Cd8TeSe4S3 in Cm; HSE12; calculated band-gap energy 1.8 eV
Ba3AsPS8 in P3m1, #156; rSCAN; calculated band-gap energy 1.7 eV